Relaxed structures from a DFT study of N on B's site at the perfect screw dislocation in BN (F-43m)

They can include metastable forms and reference structures, such as a clean host or a free molecule. Learned potentials proposed many of the starting structures, and made any amorphous part.

The defect in the dipole's cell (B287N289, charge -1, net moment 1 μB), relaxed in r2SCAN:
576
Lattice="13.5706 -12.5353 1.2763 13.1723 12.5353 -1.2763 0 0 10.2107" pbc="T T T"
N 7.884 5.988 -0.602
B 9.377 6.497 -0.475
N 9.377 8.041 -0.451
N 10.88 3.886 -0.352
N 16.787 6.032 -0.363
B 18.267 6.563 -0.44
N 15.321 3.931 -0.278
B 12.357 4.42 -0.31
B 16.794 4.468 -0.334
N 12.349 5.983 -0.333
B 13.824 6.52 -0.31
N 13.815 8.083 -0.284
B 10.852 8.577 -0.334
B 15.284 8.622 -0.279
N 13.877 1.823 -0.158
B 15.337 2.365 -0.193
N 10.847 10.131 -0.246
N 15.264 10.189 -0.199
B 12.299 10.678 -0.164
N 12.476 -0.288 0.029
N 16.895 -0.237 0.036
B 9.506 0.197 0.009
B 25.06 0.224 0.034
B 2.734 0.285 0.025
B 13.92 0.255 -0.018
B 16.924 -1.811 0.192
N 8.151 -0.381 0.243
B 7.046 0.39 0.244
N 2.701 1.851 0.169
N 11.047 -2.395 0.251
B 4.153 2.398 0.252
N 4.155 3.95 0.34
B 19.942 -3.923 0.512
N 19.931 -2.374 0.467
B 8.084 -1.854 0.479
N 7.128 1.866 0.507
B 21.95 2.353 0.515
N 22.025 3.934 0.511
B 5.634 4.474 0.459
B 7.13 6.529 0.607
N 20.506 2.029 0.72
B 6.576 -3.893 0.762
N 6.572 -2.329 0.812
B 21.428 -1.908 0.776
B 8.649 2.332 0.793
N 8.64 3.892 0.766
B 19.017 4.492 0.806
N 10.123 5.968 0.848
N 19.011 6.046 0.789
N 5.088 -4.411 0.86
N 17.535 3.955 0.928
B 10.131 4.411 0.867
B 11.604 6.5 0.923
B 16.043 6.544 0.938
B 17.547 2.388 1.018
N 13.104 3.905 0.997
B 14.577 4.443 0.99
N 14.568 6.008 0.964
N 11.599 8.058 0.952
N 16.033 8.11 0.963
B 13.067 8.598 1.005
B 3.548 -1.805 1.083
N 21.436 -0.433 1.063
N 11.662 1.799 1.079
N 16.08 1.849 1.103
B 13.123 2.339 1.078
N 13.053 10.161 1.087
B 14.506 10.705 1.122
N 10.29 -0.316 1.341
N 14.669 -0.264 1.296
N 19.051 -0.317 1.342
N 25.84 -0.292 1.253
N 3.493 -0.233 1.254
B 11.719 0.226 1.264
B 22.818 0.201 1.329
B 0.535 0.254 1.297
B 4.918 0.325 1.333
B 16.115 0.282 1.251
B 14.705 -1.831 1.43
N 11.845 -10.74 1.481
B 13.303 -10.199 1.478
B 13.262 -3.936 1.548
N 13.25 -2.372 1.467
N 17.665 -2.363 1.55
B 10.298 -1.875 1.524
N 4.902 1.88 1.525
N 13.293 -8.632 1.556
B 14.76 -8.094 1.56
N 14.757 -6.532 1.587
B 11.796 -6.03 1.632
B 16.229 -5.998 1.611
N 11.796 -4.469 1.603
N 16.221 -4.44 1.588
B 17.694 -3.919 1.63
B 19.124 -1.872 1.595
N 22.764 1.778 1.617
B 10.32 -8.112 1.688
N 10.324 -6.549 1.707
N 8.837 -2.412 1.7
N 20.379 0.027 1.72
B 6.363 2.411 1.709
N 19.208 -6.515 1.758
B 8.829 -3.943 1.772
N 6.386 3.944 1.784
B 7.331 -5.988 1.946
N 20.701 -4.458 1.876
B 21.254 4.456 1.871
N 7.331 -4.432 1.954
B 19.796 2.414 2.039
N 19.755 3.979 2.038
B 7.885 4.438 1.954
N 7.885 5.99 1.952
B 22.202 -3.958 2.061
N 22.208 -2.436 2.13
B 9.377 6.498 2.079
B 18.268 6.561 2.115
N 9.379 8.043 2.104
B 4.337 -3.893 2.197
B 5.785 -1.79 2.248
N 9.428 1.78 2.229
N 10.88 3.886 2.201
B 12.357 4.42 2.243
B 16.796 4.466 2.216
N 12.348 5.983 2.219
N 16.787 6.031 2.191
B 13.823 6.52 2.242
B 10.853 8.579 2.219
N 4.316 -2.322 2.279
B 23.666 -1.878 2.311
N 18.29 1.855 2.28
B 10.898 2.317 2.281
N 15.321 3.93 2.275
N 13.815 8.084 2.269
B 15.284 8.622 2.274
N 10.85 10.132 2.307
N 13.876 1.823 2.395
B 15.337 2.364 2.357
N 15.264 10.189 2.354
B 12.3 10.68 2.388
N 1.295 -0.262 2.531
N 23.66 -0.322 2.503
N 5.694 -0.202 2.533
B 13.917 0.255 2.534
B 18.262 0.287 2.52
N 12.475 -0.289 2.582
N 16.844 -0.25 2.573
B 9.506 0.197 2.562
B 25.076 0.224 2.572
B 2.735 0.285 2.577
N 14.066 -10.713 2.71
B 15.519 -10.169 2.745
B 12.501 -1.855 2.721
B 16.908 -1.821 2.747
N 2.702 1.852 2.721
B 11.068 -10.223 2.831
N 15.51 -8.606 2.826
N 14.007 -4.454 2.837
B 15.474 -3.919 2.831
N 11.047 -2.395 2.804
N 15.453 -2.355 2.751
N 8.151 -0.381 2.797
B 7.046 0.39 2.797
B 4.153 2.398 2.804
N 11.069 -8.647 2.907
B 12.541 -8.118 2.864
B 16.979 -8.068 2.881
N 12.541 -6.551 2.887
N 16.978 -6.512 2.91
B 14.012 -6.017 2.863
B 11.05 -3.952 2.891
N 4.156 3.952 2.893
B 9.573 -6.025 3.029
B 18.46 -5.985 2.987
N 9.575 -4.475 3.006
N 18.454 -4.431 2.966
N 19.935 -2.356 3.012
B 8.084 -1.854 3.032
B 22.006 2.337 3.043
B 5.635 4.476 3.011
B 19.948 -3.906 3.07
N 7.128 1.866 3.06
N 22.014 3.91 3.064
N 8.084 -6.521 3.156
B 20.456 0.365 3.239
B 7.131 6.534 3.159
B 6.575 -3.893 3.316
N 20.516 1.9 3.291
B 8.65 2.333 3.346
N 8.64 3.893 3.318
N 19.013 6.038 3.344
N 5.088 -4.412 3.415
N 6.572 -2.33 3.365
B 21.481 -1.843 3.368
B 10.131 4.411 3.42
B 19.021 4.478 3.353
N 10.124 5.969 3.401
N 17.538 3.949 3.476
B 14.577 4.443 3.542
N 14.567 6.008 3.517
B 11.604 6.5 3.476
B 16.043 6.543 3.49
N 11.599 8.058 3.505
N 16.033 8.109 3.516
B 3.548 -1.805 3.636
N 11.662 1.799 3.632
B 13.123 2.339 3.631
B 17.553 2.386 3.556
N 13.105 3.905 3.55
B 13.067 8.598 3.559
N 13.053 10.161 3.64
N 21.56 -0.403 3.658
N 16.083 1.847 3.654
B 14.506 10.706 3.676
N 25.845 -0.291 3.804
N 3.494 -0.233 3.806
N 19.058 -0.21 3.811
B 11.718 0.226 3.818
B 0.538 0.255 3.849
B 16.109 0.279 3.806
N 10.29 -0.316 3.895
N 14.666 -0.264 3.853
B 22.866 0.188 3.873
B 4.918 0.325 3.886
N 11.849 -10.737 4.029
B 13.306 -10.197 4.028
N 13.249 -2.373 4.022
B 14.704 -1.832 3.985
N 13.295 -8.63 4.108
B 14.762 -8.092 4.113
N 14.759 -6.529 4.14
N 16.227 -4.431 4.14
B 13.262 -3.937 4.102
N 17.682 -2.333 4.098
B 10.298 -1.876 4.077
B 19.153 -1.777 4.109
N 4.903 1.88 4.078
B 10.32 -8.12 4.241
B 11.795 -6.033 4.185
B 16.233 -5.993 4.163
N 11.794 -4.472 4.156
B 17.705 -3.899 4.181
N 22.796 1.785 4.167
N 10.32 -6.556 4.26
N 19.21 -6.511 4.311
B 8.828 -3.945 4.325
N 8.836 -2.413 4.253
B 6.363 2.411 4.261
N 6.386 3.945 4.336
N 20.704 -4.45 4.429
B 21.258 4.442 4.422
B 7.33 -5.992 4.498
N 7.33 -4.434 4.508
B 7.885 4.439 4.507
N 7.885 5.992 4.504
B 22.206 -3.953 4.616
B 19.771 2.393 4.624
N 19.766 3.948 4.584
B 9.377 6.5 4.632
N 22.22 -2.432 4.694
N 16.788 6.028 4.742
B 18.269 6.556 4.665
N 9.379 8.045 4.659
B 4.337 -3.894 4.75
N 4.316 -2.322 4.832
B 5.785 -1.791 4.801
N 9.428 1.78 4.781
N 18.291 1.875 4.838
B 10.898 2.317 4.834
N 10.88 3.886 4.754
N 15.322 3.929 4.827
B 12.357 4.42 4.795
B 16.796 4.464 4.766
N 12.348 5.983 4.772
B 13.823 6.52 4.795
N 13.814 8.084 4.822
B 10.854 8.578 4.773
B 15.283 8.622 4.827
B 23.673 -1.88 4.87
N 13.878 1.823 4.948
B 15.339 2.364 4.908
N 10.852 10.131 4.864
N 15.263 10.19 4.908
B 12.302 10.679 4.944
B 18.318 0.323 5.018
N 1.296 -0.262 5.085
N 12.475 -0.289 5.136
N 23.676 -0.322 5.067
N 5.694 -0.203 5.086
N 16.872 -0.236 5.122
B 9.506 0.197 5.115
B 25.088 0.224 5.129
B 2.735 0.285 5.13
B 13.918 0.255 5.088
N 14.068 -10.711 5.262
B 15.521 -10.168 5.297
N 15.461 -2.348 5.303
B 12.501 -1.855 5.275
B 16.923 -1.804 5.293
N 8.151 -0.381 5.35
B 7.046 0.39 5.349
N 2.703 1.852 5.274
B 11.084 -10.219 5.383
N 15.512 -8.604 5.379
B 12.545 -8.114 5.417
B 16.98 -8.065 5.433
N 12.543 -6.549 5.44
B 14.014 -6.014 5.415
N 14.01 -4.451 5.389
B 11.049 -3.954 5.444
B 15.48 -3.913 5.382
N 11.047 -2.397 5.357
B 4.154 2.399 5.356
N 4.156 3.953 5.446
N 11.075 -8.644 5.46
N 16.98 -6.507 5.462
B 18.462 -5.98 5.538
N 18.459 -4.421 5.517
B 9.572 -6.03 5.582
N 9.574 -4.479 5.558
B 19.949 -3.895 5.616
N 19.95 -2.338 5.567
B 8.083 -1.855 5.585
N 7.128 1.866 5.612
B 22.024 2.326 5.581
N 22.013 3.899 5.616
B 5.635 4.476 5.563
N 8.084 -6.532 5.707
B 7.131 6.536 5.71
B 6.576 -3.895 5.868
N 6.571 -2.331 5.918
B 21.458 -1.855 5.906
N 20.511 1.862 5.853
B 8.649 2.332 5.899
N 8.64 3.892 5.87
B 19.02 4.472 5.906
N 19.015 6.032 5.892
N 5.088 -4.414 5.967
N 17.538 3.951 6.03
B 10.131 4.411 5.972
N 10.124 5.968 5.953
B 11.604 6.5 6.029
B 16.043 6.543 6.042
B 20.428 0.39 6.114
B 17.547 2.393 6.115
N 13.105 3.905 6.102
B 14.577 4.442 6.094
N 14.568 6.007 6.069
N 11.599 8.058 6.059
N 16.033 8.109 6.068
B 13.067 8.598 6.112
B 3.548 -1.805 6.189
N 21.528 -0.388 6.164
N 11.663 1.799 6.185
N 16.086 1.85 6.207
B 13.125 2.339 6.183
N 13.052 10.161 6.195
B 14.505 10.706 6.23
N 10.291 -0.316 6.448
N 14.675 -0.262 6.404
N 25.848 -0.291 6.361
N 3.493 -0.232 6.36
N 19.076 -0.208 6.389
B 11.719 0.226 6.371
B 22.877 0.195 6.393
B 0.539 0.255 6.405
B 4.917 0.325 6.439
B 16.123 0.284 6.353
B 14.71 -1.829 6.536
N 11.86 -10.736 6.582
B 13.312 -10.196 6.581
N 13.252 -2.372 6.574
B 10.298 -1.876 6.63
N 4.902 1.88 6.63
N 13.298 -8.628 6.661
B 14.764 -8.09 6.665
N 14.761 -6.526 6.692
B 11.796 -6.033 6.737
B 16.235 -5.99 6.716
N 11.795 -4.472 6.709
N 16.23 -4.428 6.692
B 13.264 -3.936 6.654
B 17.708 -3.895 6.732
N 17.691 -2.327 6.651
B 19.162 -1.786 6.674
N 22.803 1.78 6.705
B 10.323 -8.123 6.793
N 10.32 -6.558 6.813
N 8.836 -2.414 6.806
B 6.363 2.411 6.814
N 19.21 -6.509 6.863
B 8.828 -3.947 6.877
N 6.386 3.944 6.888
B 7.331 -5.997 7.049
N 20.703 -4.447 6.981
B 21.258 4.44 6.977
N 7.33 -4.438 7.059
N 19.765 3.951 7.137
B 7.884 4.438 7.058
N 7.884 5.989 7.055
B 22.201 -3.95 7.167
N 22.21 -2.421 7.244
B 19.753 2.408 7.21
B 9.377 6.498 7.183
B 18.267 6.561 7.215
N 9.377 8.044 7.209
B 4.337 -3.894 7.301
N 9.428 1.78 7.334
N 10.88 3.886 7.306
B 12.357 4.419 7.348
B 16.794 4.467 7.322
N 12.349 5.982 7.325
N 16.787 6.03 7.294
B 13.824 6.52 7.347
B 10.851 8.578 7.326
N 4.316 -2.322 7.384
B 23.667 -1.877 7.421
B 5.785 -1.791 7.353
N 18.288 1.878 7.399
B 10.898 2.317 7.386
N 15.321 3.93 7.38
N 13.815 8.083 7.375
B 15.284 8.622 7.379
N 10.843 10.133 7.417
N 13.879 1.823 7.501
B 15.34 2.365 7.463
N 15.264 10.189 7.46
B 12.295 10.679 7.498
N 1.294 -0.262 7.64
N 23.659 -0.321 7.611
N 5.694 -0.203 7.638
B 13.924 0.256 7.641
B 18.31 0.325 7.594
N 12.479 -0.288 7.689
N 16.878 -0.235 7.68
B 9.506 0.197 7.667
B 25.079 0.226 7.681
B 2.733 0.285 7.685
N 14.071 -10.711 7.816
B 15.522 -10.168 7.85
B 12.504 -1.854 7.827
B 16.927 -1.805 7.848
N 2.701 1.851 7.827
B 11.089 -10.219 7.934
N 15.512 -8.604 7.931
N 14.011 -4.45 7.942
B 15.481 -3.912 7.934
N 11.048 -2.396 7.909
N 15.465 -2.347 7.856
N 8.151 -0.381 7.902
B 7.046 0.389 7.902
B 4.153 2.398 7.91
N 11.076 -8.645 8.012
B 12.546 -8.114 7.969
B 16.98 -8.065 7.986
N 12.543 -6.549 7.992
N 16.98 -6.508 8.015
B 14.015 -6.014 7.968
B 11.05 -3.953 7.996
N 4.155 3.951 7.998
B 9.572 -6.031 8.134
B 18.461 -5.981 8.09
N 9.574 -4.479 8.111
N 18.459 -4.422 8.07
N 19.947 -2.339 8.125
B 8.084 -1.855 8.137
B 22.017 2.333 8.147
B 5.634 4.474 8.116
B 19.947 -3.9 8.17
N 7.128 1.865 8.165
N 22.014 3.903 8.169
N 8.084 -6.533 8.258
B 7.13 6.529 8.262
B 6.576 -3.894 8.419
N 20.513 1.877 8.412
N 8.64 3.892 8.423
N 19.011 6.045 8.44
N 5.088 -4.412 8.516
N 6.572 -2.33 8.47
B 21.451 -1.852 8.461
B 8.649 2.332 8.451
B 10.131 4.41 8.525
B 19.013 4.494 8.46
N 10.123 5.968 8.505
N 17.535 3.956 8.584
B 14.577 4.443 8.648
N 14.568 6.007 8.622
B 11.604 6.499 8.581
B 16.043 6.544 8.595
N 11.599 8.057 8.61
N 16.033 8.109 8.621
B 3.548 -1.805 8.741
N 21.52 -0.384 8.737
N 11.663 1.799 8.737
B 13.124 2.339 8.736
B 17.546 2.396 8.679
N 13.105 3.905 8.655
B 13.067 8.598 8.664
N 13.052 10.161 8.746
B 20.428 0.415 8.754
N 16.086 1.851 8.762
B 14.505 10.705 8.781
N 25.831 -0.292 8.918
N 3.493 -0.233 8.912
B 11.72 0.226 8.923
B 16.13 0.286 8.912
N 10.291 -0.316 8.999
N 14.68 -0.262 8.96
N 19.082 -0.205 8.96
B 22.864 0.206 8.953
B 0.531 0.255 8.96
B 4.917 0.325 8.991
N 11.859 -10.737 9.134
B 13.31 -10.197 9.134
N 13.253 -2.371 9.126
B 14.711 -1.829 9.089
N 13.297 -8.629 9.213
B 14.763 -8.091 9.218
N 14.76 -6.528 9.244
N 16.229 -4.43 9.245
B 13.264 -3.935 9.206
N 17.69 -2.33 9.206
B 10.299 -1.875 9.182
B 19.159 -1.794 9.236
N 4.902 1.879 9.183
B 10.322 -8.122 9.347
B 11.796 -6.032 9.29
B 16.233 -5.992 9.268
N 11.795 -4.471 9.261
B 17.707 -3.9 9.286
N 22.803 1.778 9.254
N 10.32 -6.557 9.365
N 19.209 -6.514 9.415
B 8.829 -3.945 9.429
N 8.837 -2.413 9.357
B 6.363 2.41 9.366
N 6.385 3.943 9.441
N 20.701 -4.458 9.532
B 21.254 4.457 9.534
B 7.331 -5.991 9.601
N 7.331 -4.434 9.611
B 7.884 4.437 9.612
B 22.199 -3.962 9.717
N 19.751 3.997 9.674
N 22.2 -2.434 9.79
B 19.759 2.453 9.784
B 4.337 -3.893 9.854
N 4.316 -2.322 9.936
B 5.785 -1.791 9.905
N 9.428 1.78 9.886
B 10.898 2.317 9.938
B 23.657 -1.88 9.977
N 18.288 1.885 9.955
N 1.294 -0.262 10.191
N 23.619 -0.325 10.181
N 5.694 -0.202 10.191
B 18.348 0.334 10.157
N 14.065 -10.713 10.37
B 15.519 -10.17 10.403
N 15.462 -2.348 10.408
B 12.502 -1.854 10.378
B 11.078 -10.219 10.488
N 15.51 -8.607 10.484
B 12.543 -8.115 10.522
B 16.978 -8.069 10.538
N 12.542 -6.549 10.545
B 14.013 -6.015 10.52
N 14.009 -4.451 10.494
B 11.05 -3.951 10.549
B 15.478 -3.916 10.487
N 11.075 -8.644 10.564
N 16.977 -6.513 10.567
B 18.458 -5.989 10.643
N 18.452 -4.436 10.623
B 9.573 -6.025 10.687
N 9.576 -4.475 10.663
N 8.085 -6.52 10.81
